Simulation summary

Within transition-state theory on ωB97M-V//r2SCAN+rVV10, tricarbonyl(trimethylenemethane)ruthenium adsorbed on a full inhibitor layer of butanethiol (bound by BuSH + OH* → C4H9S* + H2O; 3.0 per nm²), less one molecule per cell, on hydroxylated monoclinic ZrO2(-111), with 4.5 bridging OH per nm² (1.33 nm² cell) (remark: not checked against measurements; with estimated vibrations) is found to have a molecular desorption activation energy from the local Arrhenius slope at 250 °C of 1.02 eV, a log10 of the molecular desorption rate constant in s⁻¹ at 150 °C of 5.9, a log10 of the molecular desorption rate constant in s⁻¹ at 250 °C of 8.2 and a log10 of the molecular desorption rate constant in s⁻¹ at 350 °C of 9.8. The ligand transfer F* + BCl3 → Cl* + BFCl2, which hands Cl to a top Hf atom (originally bonded to 5 F and 3 O; already with 1 Cl in place of as many F) on fluorinated monoclinic HfO₂(-111) surface at a F coverage of 18.3 nm⁻² (surface area of 1.31 nm² per cell) was studied in transition-state theory on r2SCAN+rVV10 (remark: this method missed its lab check on barriers; a lower path may exist; a surface atom is also pulled from its site; the starting surface has a lower form; the surface is metastable, as it has a lower form), where its common logarithm of the reaction frequency per free site in s⁻¹ at 150 °C, gas supplied at 1 Torr equals -6.7, its common logarithm of the reaction frequency per free site in s⁻¹ at 250 °C, gas supplied at 1 Torr equals -5.2, its common logarithm of the reaction frequency per free site in s⁻¹ at 350 °C, gas supplied at 1 Torr equals -4.2, its log10 of the kinetic constant in s⁻¹ for the adsorbed molecule passing over the barrier at 150 °C equals -0.4, its log10 of the kinetic constant in s⁻¹ for the adsorbed molecule passing over the barrier at 250 °C equals 1.9 and its log10 of the kinetic constant in s⁻¹ for the adsorbed molecule passing over the barrier at 350 °C equals 3.4.